First-principles data

With r2SCAN with HSE06 band edges, we obtain for Cu on the Hf site in ferroelectric orthorhombic HfO2 (remark: less sure for a partly filled d or f shell; the carriers may be the host's own; a charge may not be stable; the host's gap may be too narrow; this method missed its lab check) a trap level Et − Ev (4+/3+) of 0.47 eV, a trap depth Ec − Et (4+/3+) of 5.61 eV, a trap level Et − Ev (3+/+) of 0.66 eV and a trap depth Ec − Et (3+/+) of 5.42 eV. Calculations on a N interstitial in hexagonal La2O3 [P-3m1, no. 164] with DD-RSH-CAM (remark: a lower state may be missing; r2SCAN misplaces the host's 4f levels; a charge may not be stable; the host's gap may be too wide; this method missed its lab check) yield a trap level Et − Ev (+/0) of 3.17 eV, a donor ionization energy (+/0) of 3.11 eV, an acceptor ionization energy (0/-) of 3.39 eV and a trap depth Ec − Et (0/-) of 2.90 eV. With DFT (r2SCAN), we obtain for a Cl interstitial paired with a substitutional As atom in diamond cubic Si (ground-state configuration in each charge state) (remark: the pair may not be bound) a trap level Et − Ev (2+/0) of 0.21 eV, a pressure coefficient of the energy separation from the VBM up to the (+2/0) level of -7 meV/GPa and a pressure dependence of the (+2/0) level depth below EC, d(EC − ET)/dP of -11 meV/GPa. Calculations on P on Si's site next to interstitial O in beta-Si3N4 [P63/m] (in its lowest form at each charge) with DD-r2SCAN (remark: the pair may not be bound; not checked against measurements) yield a trap level Et − Ev (+/0) of 1.62 eV, a pressure coefficient of the energy separation from the VBM up to the (+1/0) level of -8 meV/GPa and a pressure dependence of the (+1/0) level depth below EC, d(EC − ET)/dP of 22 meV/GPa. Calculations on CH on Te's site in free-standing monolayer 2H-MoTe2 with r2SCAN+rVV10 (remark: a carrier spreads over the cell; the carrier is lower when delocalised; such values missed their lab check) yield a trap level Et − Ev (+/0) of -0.59 eV, a donor ionization energy (+/0) of 1.76 eV and an ε(+1/0) − E_vac of -5.66 eV. Calculations on Ga on the Si site in 3C-SiC (ground-state configuration in each charge state) with hybrid DFT (HSE06) (remark: not checked against measurements) yield an acceptor ionization energy (0/-) of 0.31 eV, a pressure coefficient of the energy separation from the VBM up to the (0/-1) level of 1 meV/GPa and a pressure dependence of the (0/-1) level depth below EC, d(EC − ET)/dP of -3 meV/GPa. In the lab, SiC (3C, F-43m) shows a defect level above the valence band of 0.344 eV (for Ga, 300 K, acceptor). With G0W0 from r2SCAN + r2SCAN relaxation energies, we obtain for B on the O site in argutite (GeO2) (remark: a charge may not be stable; the host's gap may be too narrow; the carriers probably lie mostly on the host's atoms; not converged with the cell's size; not checked against measurements) a trap level Et − Ev (3+/2+) of 3.18 eV and a trap level Et − Ev (2+/+) of 3.05 eV. Calculations on Ga on the Hf site in ordered Hf0.5Zr0.5O2 [Pc, no. 7] (spin state with total moment 2 μB for defect charge +1 and 1 μB for defect charge 0, metastable form of the defect at charge 0) with DFT (r2SCAN) (remark: the same atoms are lower as another defect; one charge would lose its carrier to a band; the host itself traps this carrier about as well; this method missed its lab check) yield a trap level Et − Ev (+/0) of -0.13 eV and a donor ionization energy (+/0) of 4.60 eV. With DD-r2SCAN, we obtain for S on the O site in monoclinic ZrO2 (ground-state configuration in each charge state) (remark: not checked against measurements) an acceptor ionization energy (0/-) of 5.57 eV, a pressure coefficient of the energy separation from the VBM up to the (0/-1) level of 26 meV/GPa and a pressure dependence of the (0/-1) level depth below EC, d(EC − ET)/dP of -24 meV/GPa. Calculations on F adatom on a freestanding h-BN monolayer with r2SCAN+rVV10 with spin–orbit coupling (remark: such values missed their lab check) yield an acceptor ionization energy (0/-) of 1.09 eV and an ε(0/-1) − E_vac of -4.95 eV. Calculations on S on the Ge site in ordered Ge0.25Si0.75 [P-4m2, no. 115] (ordered phase of the alloy) with hybrid DFT (HSE06) (remark: a less sure level; a charge may not be stable; this method missed its lab check) yield a trap level Et − Ev (2+/+) of 0.42 eV and a trap depth Ec − Et (2+/+) of 0.51 eV. Calculations on Hf on the W site in 2H-WSe2 with hybrid DFT (HSE06) (remark: spin-orbit coupling matters here, and is left out; less sure for a partly filled d or f shell) yield a trap level Et − Ev (-/2-) of 0.76 eV and a trap depth Ec − Et (-/2-) of 0.75 eV.